Formula	Space group	Case	Functional	Result	experimental value
In2SeS	Pm, No. 6	ultrathin sheet, 2-layer-thick film	PBE+D3(BJ)	electron effective mass 0.18 m_e	-
cuprite (copper(I) oxide)	-	-	DFT-PBE	longitudinal speed of sound in a polycrystal 4.533 km/s; transverse speed of sound in a polycrystal 1.183 km/s; elastic Debye temperature 169.9 K	longitudinal speed of sound = 4.5 km/s (single crystal), Debye temperature = 187.8 K (cubic, single crystal, 293 K, from elastic constants, from Hill average of single-crystal elastic constants, ultrasonic pulse)